[transition-state theory on r²SCAN+rVV10] clean (110) facet of W, reaction HfCp(NMe2)3 → C11H22HfN3* + H* (by C-H scission; HfCp(NMe2)3 = (cyclopentadienyl)tris(dimethylamido)hafnium) at a full inhibitor layer of CF3COOH (bound by CF3COOH → C2OF3* + O* + ½ H2; 3.4 per nm²), 1.48 nm² supercell, gas pressure 10 Pa (remark: not checked against measurements; a product has no bond to the surface, and might desorb; with estimated vibrations): log10 of the back-reaction rate constant in s⁻¹ at 250 °C = 7.4
[transition-state theory on optB88-vdW//r²SCAN+rVV10] bare Ru(0001), reaction C4H10O3P* + H2O → BuPO3H2 + OH* at a full inhibitor layer of butylphosphonic acid (bound by BuPO3H2 → PC4H10O3* + ½ H2; 5.7 per nm²), 1.57 nm² cell, gas at 10 Pa (remark: r2SCAN+rVV10 missed its lab check on layers' densities and losses; a higher saddle may lie on the way; a lower path may exist; other bonds change too): log10 of the back-reaction rate constant in s⁻¹ at 250 °C = 10.6
[transition-state theory on r²SCAN+rVV10] bare Cu(111), reaction C3H7Cl2Si* + H2 → C3H8Cl2Si + H* at a full inhibitor layer of trichloro(propyl)silane (bound by Si(nPr)Cl3 → SiC3H7Cl2* + Cl*; 2.0 per nm²), 1.48 nm² cell, gas at 10 Pa (remark: this method missed its lab check on layers' densities and losses): log10 of the back-reaction rate constant in s⁻¹ at 250 °C = 9.3, Arrhenius desorption energy E_des of the gaseous product, T = 250 °C = 0.83 eV, log10(ν_des / s⁻¹) of the gaseous product at 250 °C = 17.0, log10 k_des (k_des in s⁻¹) for the gaseous product at 250 °C = 9.0, log10 of the reactive sticking probability at 250 °C = -7.5
[transition-state theory on rev-vdW-DF2//r²SCAN+rVV10] amorphous SiO2 with 4.1×10¹⁴ OH/cm², reaction OH* + imidazole → N2C3H3* + H2O, 1.45 nm² supercell, gas pressure 10 Pa (remark: this method missed its lab check on sticking probabilities; one patch of a glass that a learned potential made; the reference surface relaxed to a lower form; the slab has a lower form): log10 of the back-reaction rate constant in s⁻¹ at 250 °C = 9.4, log10 of the reactive sticking probability at 250 °C = -12.9
[transition-state theory on optB88-vdW//r²SCAN+rVV10] clean (110) facet of Mo, reaction PhPO3H2 → C6H6O3P* + H* (by O-H scission; PhPO3H2 = phenylphosphonic acid), 1.12 nm² supercell, gas pressure 10 Pa (remark: r2SCAN+rVV10 missed its lab check on sticking probabilities): log10 of the back-reaction rate constant in s⁻¹ at 250 °C = -4.8, log10 of the reactive sticking probability at 250 °C = 0.0
[transition-state theory on rev-vdW-DF2//r²SCAN+rVV10] NH2/NH-terminated amorphous Si3N4 (4.3 NH2/nm², 4.3 NH/nm²), reaction N-H* + Hf(OiPr)4 → N-Hf(OiPr)3* + iPrOH (Hf(OiPr)4 = tetraisopropoxohafnium) at a full inhibitor layer of acetic acid (bound by AcOH + NH2* → C2H3O2* + NH3; 4.3 per nm²), less one molecule per cell,, 1.16 nm² supercell, gas pressure 10 Pa (remark: not checked against measurements; its edge-sharing tetrahedra may be unusually reactive; one patch of a glass that a learned potential made; the slab has a lower form; with estimated vibrations): log10 of the back-reaction rate constant in s⁻¹ at 250 °C = 10.3, log10 of the reactive sticking probability at 250 °C = -10.9
[transition-state theory on r²SCAN+rVV10] bare (100) face of TiN, reaction Mo(PhEt)2 → Mo(PhEt)* + PhEt* (Mo(PhEt)2 = bis(ethylbenzene)molybdenum) at a full inhibitor layer of bis(dimethylamino)dimethylsilane (bound by SiMe2(NMe2)2 → SiC4H12N* + C2H6N*; 1.1 per nm²), less one molecule per cell,, 1.78 nm² supercell, gas pressure 10 Pa (remark: not checked against measurements; from a constrained structure, not a true saddle; with estimated vibrations): log10 of the back-reaction rate constant in s⁻¹ at 250 °C = 2.0
[transition-state theory on rev-vdW-DF2//r²SCAN+rVV10] bare C54 TiSi2(001) surface, reaction Ru(chd)(CO)3 → Ru(chd)(CO)2* + CO* (with further changes of bonds; Ru(chd)(CO)3 = tricarbonyl(1,3-cyclohexadiene)ruthenium), 1.57 nm² supercell, gas pressure 10 Pa (remark: this method missed its lab check on sticking probabilities; other bonds change too; the slab has a lower form; with estimated vibrations): log10 of the back-reaction rate constant in s⁻¹ at 250 °C = 1.3, log10 of the reactive sticking probability at 250 °C = 0.0
[transition-state theory on rev-vdW-DF2//r²SCAN+rVV10] amorphous Al2O3 with 7.2×10¹⁴ OH/cm², reaction OH* + PhCOOH → C7H5O2* + H2O (PhCOOH = benzoic acid), 1.11 nm² supercell, gas pressure 10 Pa (remark: this method missed its lab check on sticking probabilities; a lower path may exist; an unconfirmed saddle; one patch of a glass that a learned potential made; the slab has a lower form; with estimated vibrations): log10 of the back-reaction rate constant in s⁻¹ at 250 °C = 12.1, log10 of the reactive sticking probability at 250 °C = 0.0
[transition-state theory on r²SCAN+rVV10] bare Co(0001), reaction Hf(NMe2)4 → C8H23HfN4* + H* (by C-H scission; Hf(NMe2)4 = tetrakis(dimethylamido)hafnium) at a full inhibitor layer of acetylacetone (enol) (bound by Hacac → C5H7O2* + ½ H2; 2.7 per nm²), 1.47 nm² cell, gas at 10 Pa (remark: not checked against measurements; a product has no bond to the surface, and might desorb; from a constrained structure, not a true saddle; the inhibitors move aside, over an unknown barrier; with estimated vibrations): log10 of the back-reaction rate constant in s⁻¹ at 250 °C = 5.5
[transition-state theory on rev-vdW-DF2//r²SCAN+rVV10] amorphous HfO2 with 6.7 OH per nm², reaction O-H* + Hf(NMe2)4 → O-Hf(NMe2)3* + HNMe2 (Hf(NMe2)4 = tetrakis(dimethylamido)hafnium) at a full inhibitor layer of butanethiol (bound by BuSH + OH* → C4H9S* + H2O; 3.3 per nm²), less one molecule per cell,, 1.19 nm² cell, gas at 10 Pa (remark: not checked against measurements; an unconfirmed saddle; one patch of a glass that a learned potential made; with estimated vibrations): log10 of the back-reaction rate constant in s⁻¹ at 250 °C = 8.7, log10 of the reactive sticking probability at 250 °C = -2.7
[transition-state theory on optB88-vdW//r²SCAN+rVV10] disordered RuO2 layer on Ru(0001), with 3.8 OH per nm² (a model of ruthenium's native oxide), reaction Ru(EtCp)2 → C14H17Ru* + H* (by C-H scission; Ru(EtCp)2 = bis(ethylcyclopentadienyl)ruthenium) at a full inhibitor layer of (dimethylamino)trimethylsilane (bound by SiMe3(NMe2) + H* → SiC3H9* + C2H7N; 2.5 per nm²), 1.57 nm² cell, gas at 10 Pa (remark: not checked against measurements; a product has no bond to the surface, and might desorb; from a constrained structure, not a true saddle; its electronic state is in doubt; one patch of a glass that a learned potential made; with estimated vibrations): log10 of the back-reaction rate constant in s⁻¹ at 250 °C = 8.4
[transition-state theory on rev-vdW-DF2//r²SCAN+rVV10] amorphous TiO2 with 4.1×10¹⁴ OH/cm², reaction O-H* + MoCl5 → O-MoCl4* + HCl, 1.46 nm² supercell, gas pressure 10 Pa (remark: this method missed its lab check on sticking probabilities; one patch of a glass that a learned potential made; with estimated vibrations): log10 of the back-reaction rate constant in s⁻¹ at 250 °C = 4.6, log10 of the reactive sticking probability at 250 °C = -0.3